{"formula": "orthorhombic Ba3ZrTi2O9", "sg": "Cmm2", "xc": "DFT (r2SCAN)", "remark": "doubtful", "hole mass (harmonic mean over directions) [m_e]": 1.275}